cubic OsTa (Pm-3m) | r2SCAN | average volume per atom: 16 Å³ per atom
trigonal SnZr<sub>2</sub>S<sub>6</sub> (P3m1) | r2SCAN+rVV10 | average volume per atom: 23 Å³ per atom
YZn3GaBi4 (P1) | r2SCAN+rVV10 | average volume per atom: 26 Å³ per atom
hexagonal Mo<sub>4</sub>AlN<sub>5</sub> (P6<sub>3</sub>/mmc) | r2SCAN | average volume per atom: 10 Å³ per atom
tetragonal MnLiF<sub>4</sub> (I4<sub>1</sub>md) | r2SCAN+U | stabilization energy of the best altermagnetic state over the best non-altermagnetic state: -7.2 meV per magnetic atom
triclinic NbAg<sub>2</sub>O<sub>3</sub> (P-1) | r2SCAN | enthalpy of formation: -1.7 eV atom⁻¹
rhombohedral potassium cyanide (R3m) | DD-RSH-CAM | calculated energy band gap: 9.9 eV
GaGe14Bi (F-43m) | r2SCAN | ρ<sub>calc</sub>: 5.61 g/cm³ | decomposition energy (negative if stable): 52 meV per atom | energy of cohesion: 3.67 eV atom⁻¹ | DOS at the Fermi level: 0.04 per eV per atom